Formula & Space group & Case & Method & Lower vibrational energy ħω of B perpendicular to the migration path (host atoms fixed) [meV] & ħω of B (stiffer of two modes perpendicular to the path, fixed host) [meV] \\
\hline
orthorhombic TiSi$_{2}$ & No. 63 & migration of the B interstitial, on the way B takes a site of Si and pushes that atom out, at the highest saddle for diffusion along [001], B next to 2 Ti and 4 Si & r2SCAN meta-GGA & 76 & 109 \\